Computed values

Within r²SCAN+rVV10, polar orthorhombic (Pca21) HfO$_2$ with Lu on 6.25% of the cation sites and compensating vacancies on 1.56% of the O sites (ε = +2% (biaxial), (111) film, Hf$_{30}$Lu$_2$O$_{63}$ SQS supercell, uniform P reversal along the tetragonal-mediated path) is found to have a mean travel of the anions relative to the cations of 0.498 Å and an effective charge of an anion over its travel of -1.93 e.

Within harmonic transition-state theory on RPBE//rev-vdW-DF2, the reaction HF* → F* + H* on Al-terminated Al$_3$Ti(110) precovered with 15.0 F per nm² (supercell area of 1.4 nm²) (remark: the surface itself rearranges; the layer rearranges into a higher form than its reference, and a lower one may exist; an adsorbed state may be short-lived; the layer has a lower arrangement that the search missed; the barrier may be too high, as the path starts above the reactants' lowest state; counts from the reactant's rearranged layer; the top may be too high, as its layer is in a higher form than the reactant's; may include a further rebuilding of the surface; a lower path, on which other bonds change too, may exist; the saddle is mainly another motion than the bond's breaking) is found to have a log10 of the backward rate constant in s⁻¹ (300 °C, per site at unit coverages) of -14.7.

Within rev-vdW-DF2, SiH$_2$I$_2$ adsorbed on the Si-terminated TaSi$_2$(10-12) surface pre-covered by 15.7 F nm⁻² (supercell area of 1.53 nm²) (remark: the surface itself rearranges; it may split as it lands; the layer has a lower arrangement that the search missed; the search may have missed a lower arrangement of the layer; may include a further rebuilding of the surface) is found to have a shortest bond from adsorbate I to surface Si of 3.04 Å, a longest I-Si bond length within the adsorbate of 2.51 Å and a Si-H bond length within the adsorbate of 1.48 Å.

An In atom (bonded to 5 O; 2.20 Å from the defect) at an O vacancy (charge +2; the missing O was bonded to 1 In and 2 Zn; nearest metals Zn at 2.0 Å, In at 2.2 Å, Zn at 2.4 Å, Ga at 2.7 Å and Ga at 2.7 Å) in InGaZnO$_4$ in the amorphous state was studied in HSE06 on r²SCAN geometries (remark: such values missed their lab check, which had only other elements; a learned potential made the glass; the sign means little, as η is near 1), where its quadrupole coupling C_Q of ¹¹⁵In equals 275 MHz.

interstitial H in amorphous In-Ga-Sn-Zn oxide (In:Ga:Sn:Zn = 2:1:1:2) (number of atoms: 145, sample index: 6, Fermi level: CBM, reference: ½H$_2$) was studied in HSE06 (relaxed in HSE06) (remark: a learned potential made the glass; not checked against measurements), where its formation energy at the most stable site (charge +1) equals -1.47 eV and its formation energy at the most stable site (charge -1, counting only the hydride at -1) equals 0.83 eV.

Within r²SCAN+rVV10, the band of the antisymmetric C-H stretch of CH3 bonded to N (the lower in wavenumber of 2 such; 3 modes per cell) at the reacting site after the step O-SiMe3* + Sn(NMe2)4 → O-Sn(NMe2)3* + SiMe3(NMe2) (earlier: SiMe3(NMe2) binds at O-H and loses NMe2 as HNMe2) on α-cristobalite SiO2(101) with 4.9 single silanols per nm² (1.6 nm² cell) (remark: such values missed their lab check in r2SCAN+rVV10; the product may have lower forms) is found to have a harmonic wavenumber (intensity-weighted mean) of 3034 cm-1, an anharmonic wavenumber (Morse estimate) of 2905 cm-1 and a harmonic wavenumber with D in place of H of 2246 cm-1.

substitutional W on Sc sites at the Al$_3$Sc(111)/TaN(0001) interface (WC-type TaN, N-terminated) (area per solute 0.87 nm², supercell with 1:4 surface cells, rotation angle 0°, in-plane strains in TaN of -1.6% and -1.6%) was studied in RPBE (remark: the same calculation in r2SCAN missed its lab check; an idealized interface, with no sites tried inside the TaN; the conductor would break within itself first; the fracture surfaces are metastable), where its Rice-Wang change in the work of separation per solute atom (negative if embrittling) (solute on the Al3Sc fracture surface) equals -0.62 eV.

Zn dopant at the coincidence-site-lattice interface between Mo(110) and two stacked graphene sheets (a single solute atom per 1.12 nm², 16:22 in-plane cell ratio, misoriented by 6.2°, graphene strained -0.1%/-2.6%) was studied in r²SCAN+rVV10 (remark: the same calculation in r2SCAN missed its lab check; an idealized interface, with no sites tried inside the graphene), where its Rice-Wang change in the work of separation per solute atom (negative if embrittling) (solute on the graphene fracture surface) equals 2.02 eV and its change in the work of separation per area (solute on the graphene fracture surface) equals 0.29 J/m².

an O vacancy near the interface of SiO2 on 4H-SiC(1-100) (5.5 Å into the amorphous SiO2 from interface 1, at a site bonded to 2 Si) was studied in HISS (remark: one site in one model; the same calculation in HSE06 missed its lab check), where its effective correlation energy U (charge +1) equals -0.53 eV.

Within rev-vdW-DF2, the reaction CoCp(CO)2* → Co(cyclo[CCHCHCHCH])(CO)2* + H* on Co/Si-terminated CoSi2(110) (remark: this method puts whole depositions too far uphill) is found to have a reaction energy (each species adsorbed separately) of -0.49 eV.

Within DD-r²SCAN, $\mathrm{Sc_{Y}}$ in C-type yttrium oxide (Y site surrounded by 6 O atoms averaging 2.28 Å away, m$_{tot}$(q = +1) = 1 μB, m$_{tot}$(q = 0) = 0 μB) (remark: from an extrapolated curve; such values missed their lab check) is found to have a relaxation energy (charge +1, from the geometry of charge 0) of 1.21 eV and a Huang Rhys factor (charge +1, from the geometry of charge 0) of 32.

N on Ge's site at the perfect screw dislocation in Ge (space group Fd-3m) (Burgers vector 1/2⟨110⟩, line along ⟨110⟩, core structure: glide set, reconstructed with a double period, one defect per 16.1 Å of line) was studied in DFT-r2SCAN (remark: this method missed its lab check in Si), where its binding energy to the dislocation (positive if they attract, Fermi level 0.05 eV above the valence band) equals 1.38 eV and its binding energy to the dislocation (positive if they attract, Fermi level 0.15 eV above the valence band) equals 1.54 eV.